Calculated properties

| crystal | system | theory | remark | net Si loading per cycle at T = 400 °C [atoms/nm²] | net Ti loading per cycle at T = 400 °C [atoms/nm²] |
|---|---|---|---|---|---|
| thermal ALD of TiSi2 on Si/Ti-terminated C54-TiSi2(131) (axes a < b < c) from TiCpCl3, then SiH3Cl | doses: 10 Pa for 2 s then 100 Pa for 10 s, with 5 s purges | a mean-field microkinetic model on optB88-vdW//rev-vdW-DF2 (worse than guessing on published processes) | this model missed its lab check; the model has no sink for the precursor's carbon, so any that stays limits growth; saturation is unsure, as dense layers rebuild the surface; no growth of TiSi2, with solid SiC favoured; that may be false, as this functional puts deposition too far uphill | 0.00 | 0.00 |